First-principles data

According to GW (G0W0 from r²SCAN), HgScAlSe2Te2 in C2 (on the lattice of HgAlGaSe2Te2) has a calculated smallest valence-to-conduction band gap at the same k-point of 2.142 eV.